DFT results

With PBEsol on r2SCAN+rVV10 geometries, we obtain for a Hf₀.₅Zr₀.₅O₂(001) thin-film capacitor (monoclinic P21/c phase, Ru(0001) electrodes, short-circuited) (8 cation planes thick, ordered alloy, clamped to the polar phase's lattice, twofold axis a along the polar phase's long axis, hcp Ru strained to fit the film, abrupt single-domain model) (remark: not checked against measurements; the electrode is strained by up to 5.9%) a magnitude of E⊥ in the film of 0.0 MV/cm.
With rev-vdW-DF2, we obtain for atomic N on the Ni/Si-terminated NiSi(111) surface (axes b < a < c, the most weakly bound atom of an adsorbed layer of 10.4 N atoms/nm² (8 per cell), with the others left on the surface, most stable site) a perpendicular height of nitrogen measured from the outermost atoms of the clean surface of 0.76 angstrom, a shortest N–Si distance of 1.71 angstrom, a shortest N–Ni distance of 1.91 angstrom, a d(N–N) to the nearest other atom of the adlayer of 2.77 angstrom and an AIM atomic charge q_N of -1.91 e.
With r²SCAN, we obtain for an O atom (bonded to 3 In and 1 Zn at 1.98 to 2.24 Å) in amorphous InGaZnO_x (In/Ga/Zn molar ratio 3/1/2) (melt-quench model no. 2, without defects) (remark: such values missed their lab check; a learned potential made the glass) a NQCC C_Q for ¹⁷O of 2.34 MHz and an asymmetry ηQ of the quadrupole coupling tensor of 0.37.
Calculations on the etch step (*Si)2SiCl2 → the surface without it + SiCl2(g) (SiCl2 leaving; once the site has reacted with 1 Cl2) on Si(111):Cl with one Cl per top Si (surface unit cell of 1.15 nm²) with r2SCAN+rVV10 (remark: this method missed its lab check on desorption; an adsorbed atom starts beneath the surface; includes the strain of a crowded layer) yield a ΔE to the separated products of 0.47 eV.
Calculations on the reaction [C4H12NSi]H* + MoCl5 → [C4H12NSi]MoCl4* + HCl at a full inhibitor layer of bis(dimethylamino)dimethylsilane (bound by SiMe2(NMe2)2 + 2 H* → SiC4H13N* + C2H7N; 2.0 per nm²), less one molecule per cell, on W native oxide, modeled as a-WO₃ with 4.1 OH/nm² (cell footprint 1.46 nm², gas pressure set to 10 Pa) with transition-state theory on optB88-vdW//r2SCAN+rVV10 (remark: not checked against measurements; from a constrained structure, not a true saddle; one patch of a glass that a learned potential made; with estimated vibrations) yield a base-10 logarithm of the unimolecular rate constant from the adsorbed state in s⁻¹ at 400 °C of -13.5.
Calculations on a vacancy on the carbon sublattice next to an arsenic substitutional on silicon in 4H-SiC (4H polytype, charge +2, spin 1/2, on the hexagonal site of C and the hexagonal site of Si, about C3v symmetry, nucleus: Si with 4 C at 1.87 to 1.93 Å, 5.33 Å from the atom with the most spin, mean of 6 alike) with r2SCAN on HSE06 geometries (remark: the isotropic part lacks core polarization) yield an A_iso(²⁹Si) of -3.91 MHz and a ²⁹Si anisotropic hyperfine parameter b (with A∥ = a + 2b) of -0.26 MHz.
Calculations on a Ga dangling bond backed by two As atoms and one O atom near the Al₂O₃ interface with the cation-terminated (001) face of In₀.₅Ga₀.₅As (0.5 Å into the In0.5Ga0.5As from interface 2, the lower cation-terminated (001) face of In0.5Ga0.5As against Al2O3, total charge 0, reaction: Ga-H + H2O → Ga-OH + H2) with HSE (remark: one path at one site in one model; an end point may not be fully relaxed; more than one step, with one saddle converged; not checked against measurements) yield an energy of the transition state with respect to a lone neutral passivated site and a free H₂O molecule of 0.53 eV.
With scalar-relativistic CCSD(T), we obtain for an isolated Ni⁰–Se⁰ atom pair (lowest-energy state found, with respect to the isolated atoms) (remark: not checked against measurements; less sure, as one determinant describes the pair poorly) a two-body interaction energy at 1.8 Å separation of -1.845 eV and a two-body interaction energy at 2 Å separation of -2.957 eV.
With r2SCAN on r2SCAN+rVV10 geometries, we obtain for a C atom (bonded to 3 H and C; one of 2 alike) of intact adsorbed iPrOH on adsorbate-free Co(0001) (adsorbate coverage of 1.19 per nm²) a Bader charge on C in the ground state of -0.02 e and a range of initial-state C 1s core-level shifts among like atoms (max − min) of 0.27 eV.
With a collision-limit estimate on r2SCAN-D4//PBE0-D3(BJ), we obtain for the gas-phase reaction Ti(OMe)3(OtBu) → Ti(OMe)2(OtBu) + OMe (remark: not checked against measurements) an upper bound on log10(k∞/s⁻¹) at 200 °C of -23.9, an upper bound on log10(k∞/s⁻¹) at 300 °C of -16.2 and an upper bound on log10(k∞/s⁻¹) at 400 °C of -10.8.
With HSE06 (partly with r2SCAN force constants) + T-matrix, we obtain for Ca on Si's site in beta-Si3N4 in P63/m (charge -2) (remark: not checked against measurements; the defect's scattering is probably a little low; a weak resonance can come from the cell's size; this method makes the pure crystal's conductivity far too high) a phonon-scattering resonance frequency f_res of 2.8 THz.
Calculations on a self-supporting film (orientation (0001), thickness 4.93 nm) of MoP in P6̄m2, No. 187 (31-layer slab, Mo-terminated on both sides) with RPBE on rescaled r2SCAN geometries (remark: this method missed its lab check on elements' work functions) yield a work function Φ of 3.92 eV.